Calculated properties

an extra Al atom in amorphous Ta50N32O18, relaxed from the largest voids, mean over sites
functional: r2SCAN
remark: a learned potential made the glass
Bader charge of Al at the saddle point of the lowest-barrier hop: 2.21 e
atomic volume of Al from Bader analysis, saddle point of the easiest hop: 6.0 Å³
Al magnetic moment at the saddle point of the easiest hop: 0.0 μ_B
nearest-neighbor distance of Al at the saddle point of the lowest-barrier hop: 1.77 angstrom